Calculated properties

[LAK on r²SCAN geometries] am-InGaZnO4, Zn atom (bonded to 4 O at 1.95 to 2.02 Å), pristine, quenched model 3 (remark: such values missed their lab check; a learned potential made the glass): quadrupole coupling C_Q of ⁶⁷Zn = -15.1 MHz